## Ca2Ag (#139)
BLYP results
remark: doubtful: it includes the strain energy of another functional's geometry
ΔEf: -0.33 eV/atom

## ScPd5Ge2 (#71)
vdW-DF3-opt2 results
remark: doubtful: it includes the strain energy of another functional's geometry
ΔEf: -0.55 eV/atom

## SnWO5 (#5)
MS2 results
remark: doubtful: it includes the strain energy of another functional's geometry
ΔEf: -1.96 eV/atom

## IrGe4 (#152)
DFT (LDA) results
remark: doubtful: it includes the strain energy of another functional's geometry
ΔEf: -0.18 eV/atom

## NbGe2 (Pnma)
SOGGA results
remark: doubtful: it includes the strain energy of another functional's geometry
ΔEf: -0.38 eV/atom
experiment: NbGe2 (hexagonal, P6222): formation enthalpy -87.1 kJ/mol (298 K, derived from disproportionation temperature and thermodynamic data)

## ZrPdAuIn (#216)
RPA@r2SCAN results
ΔEf: -0.64 eV/atom

## Cr3CoAl4 (P4/mmm)
DFT-PBEsol results
ΔEf: -0.11 eV/atom

## SrHOCl (#156)
SevenNet-l3i5 (machine-learned potential) results
ΔEf: -2.12 eV/atom

## Na2SiAsP (#46)
PBEsol+D3 results
remark: doubtful: it includes the strain energy of another functional's geometry
ΔEf: -0.40 eV/atom

## LiGaSe2 (#49), Pccm chemical order, 50% hetero-pairs
r2SCAN+D3(BJ) results
ΔEf: -0.95 eV/atom

## MgSn2PbTe4 (#10)
WC results
ΔEf: -0.46 eV/atom

## ZrSi5N8 (#216)
DFT-PBEsol results
ΔEf: -1.09 eV/atom

## CrPdNi6 (#123)
PET-OMat-S (machine-learned potential) results
ΔEf: 0.01 eV/atom

## rhombohedral CsPbF3
SevenNet-0 (machine-learned potential) results
remark: doubtful
ΔEf: -2.52 eV/atom

## HgCdSeTe (P-4m2)
DFT (LDA) results
ΔEf: -0.31 eV/atom

## NaCaPbNbO6 (#216)
DFT-r2SCAN results
ΔEf: -2.24 eV/atom